{"formula": "H3O⁺-assisted hydrolysis of Ge(OH)3–SiH3 (a cluster mimicking SiGe) at the Ge–Si bond in water", "case": "with 3 extra explicit water molecules and 1 M etchant, via a direct route with no adduct, other than the lowest route identified", "xc": "r2SCAN-D4/SMD//B3LYP-D4", "remark": "this method missed its lab check; probably too high, as the hydronium must stay beside the bond; ωB97M-V's barriers for Ge and SiGe are far above those from measured etch rates", "Gibbs free energy of activation ΔG‡ at 25 °C for the greatest climb from the reactants or any previously reached minimum [kJ mol⁻¹]": 208.4}
{"formula": "single N atom adsorbed on Al(100)", "xc": "transition-state theory on RPBE with r2SCAN+rVV10's prefactor", "remark": "the same calculation in r2SCAN+rVV10 missed its lab check on barriers", "jump rate per path along the easiest diffusion direction at 25 °C [s⁻¹]": 140000, "jump rate per path along the easiest diffusion direction at 100 °C [s⁻¹]": 5.6e+06, "jump rate per path along the easiest diffusion direction at 250 °C [s⁻¹]": 3.9e+08, "jump rate per path along the easiest diffusion direction at 400 °C [s⁻¹]": 4.2e+09}
{"formula": "Hf0.5Zr0.5O2/SiO2 on Si(001)", "case": "O vacancy (charge 0; 2.3 Å into the amorphous SiO2 from the SiO2/Hf0.5Zr0.5O2 interface nearest the channel's lower face; nearest its centre are Si at 1.3 Å, Si at 1.6 Å and O at 2.3 Å) in a stack", "xc": "PBEsol on HSE06 geometries", "remark": "atoms' shifts narrowly missed their lab check; one small model of the interface; includes a wider rearrangement of the stack", "initial-state O 1s XPS shift produced by the defect at a single atomic site 2.8 Å from its center [eV]": -0.66, "initial-state O 1s XPS shift produced by the defect at a single atomic site 2.9 Å from its center [eV]": -0.20, "initial-state O 1s XPS shift produced by the defect at a single atomic site 3.1 Å from its center [eV]": -0.12, "initial-state O 1s XPS shift produced by the defect at a single atomic site 3.4 Å from its center [eV]": -0.02, "initial-state Si 2p XPS shift produced by the defect at a single atomic site 3.6 Å from its center [eV]": 0.00, "initial-state contribution to the defect-induced O 1s binding-energy shift ΔE_B, averaged over 2 atoms at a distance of 3.7 Å from the defect center [eV]": 0.04}
{"formula": "H-terminated Ge(100)-(2×1) (one H per dimer atom)", "case": "Si atom (in Cl3Si; bonded to 3 Cl, and to Ge of the surface) of the adsorbed product of the step Ge-H* + SiCl4 → Ge-SiCl3* + HCl, coverage 0.78 × 10¹⁴ cm⁻²", "xc": "r2SCAN ΔSCF on r2SCAN+rVV10 geometries", "remark": "its lab check passed, but had no case like this; the product may have lower forms", "Si 2p3/2 core ionization energy (relative to the vacuum level of the surface with no adsorbate, calibrated using one experimental peak) [eV]": 106.96}
{"formula": "clean Ta(110) single-crystal surface", "case": "ordered monolayer of the alkyne C8H6 (R-C≡CH → RCC* + ½ H2, R = phenyl), 5.21 molecules/nm², 2 per cell", "xc": "rev-vdW-DF2", "mean number of adsorbate–substrate bonds [per molecule]": 6, "mean d(C_mol–Ta_surf) [Å]": 2.24}
{"formula": "tetragonal HfSiO4", "sg": "I41/amd", "case": "Re_Hf, atoms exchanged with reservoirs of the pure elements", "xc": "HSE06", "remark": "a hybrid suits this metal reservoir poorly; not checked against measurements", "formation energy (charge -1, Fermi level at VBM) [eV]": 14.12, "formation energy (charge -2, Fermi level at VBM) [eV]": 20.40, "formation energy (charge -3, Fermi level at VBM) [eV]": 27.17}
{"formula": "HCOOH* → CHOH* + O* on ethylbenzene-precovered Ru(10-15) (1.8 molecules/nm²)", "case": "1.69 nm² cell, PhEt: ethylbenzene", "xc": "harmonic transition-state theory on rev-vdW-DF2", "remark": "this method missed its lab check on clean surfaces' barriers; an adsorbed state may be short-lived", "decadic logarithm of the forward rate coefficient in s⁻¹ at 200 °C": 4.7, "decadic logarithm of the forward rate coefficient in s⁻¹ at 300 °C": 6.1, "decadic logarithm of the forward rate coefficient in s⁻¹ at 400 °C": 7.0}
{"formula": "gaseous YCl2(OSiMe3)", "case": "name: dichloro(trimethylsiloxo)yttrium", "xc": "G0W0@ωB97X-D3(BJ)//ωB97X-D3(BJ)", "remark": "not checked against measurements", "vertical ionization energy from occupied level 7 (counted from the HOMO, degenerate levels as one) [eV]": 13.1, "vertical ionization energy from occupied level 8 (counted from the HOMO, degenerate levels as one) [eV]": 13.7, "vertical ionization energy from occupied level 9 (counted from the HOMO, degenerate levels as one) [eV]": 14.1, "vertical ionization energy from occupied level 10 (counted from the HOMO, degenerate levels as one) [eV]": 14.6, "vertical ionization energy from occupied level 11 (counted from the HOMO, degenerate levels as one) [eV]": 16.2, "vertical ionization energy from occupied level 12 (counted from the HOMO, degenerate levels as one) [eV]": 22.2}
{"formula": "wurtzite ZnO", "sg": "P63mc", "case": "Rh_Zn, charge 0, spin 3/2, about C3v symmetry, nucleus: O with 4 Zn at 1.96 to 1.98 Å, 4.99 Å from the atom with the most spin, mean of 3 alike", "xc": "r2SCAN on HSE06 geometries", "¹⁷O NQCC [MHz]": 0.24, "N↑ − N↓ in the atom's Voronoi cell [electrons]": 0.003}
{"formula": "amorphous 1:4:1 indium-gallium-zinc oxide", "case": "O atom (bonded to 1 In and 2 Ga at 1.83 to 2.08 Å), undefected host, quenched structure no. 7", "xc": "r2SCAN with semicore states", "remark": "such values missed their lab check; a learned potential made the glass", "¹⁷O NMR quadrupolar coupling parameter C_Q [MHz]": 5.10}
{"formula": "otherwise H-terminated Si(001)-(2×1) with rebonded SB steps", "case": "reaction SiH3CH3(g) → SiH3* + CH3* (dissociative adsorption) at the two atoms of the upper terrace's last dimer (bare Si and bare Si), surface supercell of 4.73 nm²", "xc": "rev-vdW-DF2//r2SCAN+rVV10", "remark": "r2SCAN+rVV10 missed its lab check on barriers; a bare dimer is flat rather than buckled in some state", "energy barrier measured from the adsorbed state [eV]": 1.20, "E_TS relative to separated reactants [eV]": 0.86, "energy barrier of the reverse step [eV]": 2.98, "overall reaction barrier, maximum energy rise from any state to a subsequent state [eV]": 1.20}
{"formula": "amorphous 1:3:6 indium-gallium-zinc oxide", "case": "In atom (bonded to 5 O and 1 H; to 6 O without the defect; 1.95 Å from the defect) at an O vacancy holding two H (charge 0; as two H on metals; the missing O was bonded to 3 In and 1 Zn; nearest metals Zn at 2.3 Å, In at 2.3 Å, In at 2.4 Å, In at 2.5 Å and In at 3.0 Å)", "xc": "r2SCAN", "remark": "not checked against measurements; a learned potential made the glass; with the core hole its sign may differ", "ΔE_B(In 1s, initial state) with respect to the pristine-film In average [eV]": -0.21, "In 1s binding energy shift without final-state effects, relative to the same atom in the absence of the defect [eV]": 0.05}
{"formula": "gaseous GeCl2(NH2)", "case": "name: amidodichlorogermanium", "xc": "binary-encounter-Bethe (BEB) theory on G0W0 levels//ωB97X-D3(BJ)", "remark": "not checked against measurements", "electron energy at the ionization cross section maximum [eV]": 68}
{"formula": "bulk solid Be4(NO3)6O", "case": "molecular crystal, space group Pa-3, 8 formula units per primitive cell", "xc": "rev-vdW-DF2", "remark": "this method missed its lab check on differences between like compounds; this functional's sublimation energies depend on the pseudopotentials", "electronic energy change on sublimation (no vibrational terms) [kJ mol⁻¹]": 124.2, "sublimation enthalpy ΔH_sub at 298 K [kJ mol⁻¹]": 119.3, "intermolecular cohesive energy (molecules fixed in their crystal conformation) [kJ mol⁻¹]": 131.6, "energy change on relaxing an isolated molecule from its crystal geometry [kJ mol⁻¹]": -7.4}
{"formula": "SiH2I2* → SiH2I* + I* on the Si-terminated NbSi2(10-12) surface with 3.9 N(CH3)2/nm² preadsorbed", "case": "A = 1.53 nm²", "xc": "optB88-vdW//rev-vdW-DF2", "remark": "the same calculation in rev-vdW-DF2 missed its lab check on clean surfaces' barriers; an adsorbed state may be short-lived; it may split as it lands; the layer rearranges into a higher form than its reference, and a lower one may exist; only an estimate, as no saddle converged", "energy barrier for the surface reaction from the adsorbed initial state [eV]": 0.84}
{"formula": "Nb self-diffusion along the Σ5 (310)[001] symmetric tilt grain boundary in bcc Nb", "xc": "PBEsol", "remark": "the same calculation in r2SCAN missed its lab check; may depend on the cell's width", "E_m of the Nb self-interstitial along [1-30] [eV]": 1.13}